| Compound | Space group | System | Theory | Remark | Result |
|---|---|---|---|---|---|
| B-Nb2O5 | C2/c | interstitial Fe | r²SCAN | - | r_min(Fe–O), charge state q = +5 1.77 Å; r_min(Fe–O), charge state q = +3 1.89 Å; r_min(Fe–O), charge state q = +2 1.92 Å; r_min(Fe–O), charge state q = +1 1.93 Å; r_min(Fe–O), charge state q = 0 1.95 Å |
| wurtzite AlN | P63mc | Ta_Al defect, charge 0, spin 1, about C3v symmetry, nucleus: Al with 4 N at 1.89 to 1.97 Å, 4.62 Å from the atom with the most spin | HSE | the isotropic part lacks core polarization | smallest-magnitude principal component of A(²⁷Al) -1.58 MHz; principal ²⁷Al hyperfine coupling of second-largest magnitude -1.58 MHz; largest-magnitude principal value of the ²⁷Al hyperfine tensor -1.73 MHz |
| gas-phase abstraction Mo((CH3)3CN)2Cl2 + CH3 → Mo(CH3C(CH2)(CH3)N)((CH3)3CN)Cl2 + CH4 | - | - | ωB97X-D3(BJ) | a species has a lower, rearranged form | entropy of reaction at 298 K and 1 bar 4.6 J/(mol K); ΔZPE of reaction 0.8 kJ mol⁻¹ |
| Ru(0001), with a quarter layer of O in hcp hollows (2×2) | - | C atom (bonded to 3 H and N; C-N 1.47 Å; one of 3 alike) of intact adsorbed Hf(NEtMe)4, coverage 0.57 per nm² | RPBE ΔSCF on r2SCAN+rVV10 geometries | not checked against measurements | core-level C 1s binding-energy shift (relative to C bonded to 3 H and N in gaseous Hf(NEtMe)4, a mean over 4 such atoms, after adding the adsorbate-free surface's work function) -0.55 eV |